First-principles data

| Compound | System | Functional | Remark | Share of the assigned vibration in the band [%] |
|---|---|---|---|---|
| hydroxylated α-cristobalite SiO2(101) (single silanols, 4.9 OH/nm²) | band of the umbrella of CH3 bonded to C (mixed with the wag of CH2 bonded to C and N; 3 modes per cell) at the reacting site after the step O-H* + Hf(NEtMe)4 → O-Hf(NEtMe)3* + HNEtMe, in-plane cell area of 1.6 nm² | r2SCAN+rVV10 | the product may have lower forms | 64 |